Computed values

1. TcO3 [Pm-3m], temperature: 300: PET-MAD, anharmonic (SCPH), static frequency at 300 K, on a structure that the potential relaxed and DFT didn't static frequency of the lowest optical mode at Γ at 300 K by SCPH in a learned potential 263 cm⁻¹